DFT results

DFT-PBEsol gives the band of the O-H stretch of weakly hydrogen-bonded OH bonded to Si (one mode per cell) at the reacting site after the step O-Mo(NMe2)3* → O-MoH(NMe2)2* + MeN=CH2 (earlier: Mo(NMe2)4 binds at O-H and loses NMe2 as HNMe2) on α-cristobalite SiO2(101) surface with 4.9 single silanol groups per nm² (1.6 nm² cell) (remark: not checked against measurements; the product may have lower forms; rough, from few k-points) an infrared intensity (per cell, summed over both in-plane directions) of 1500 km/mol.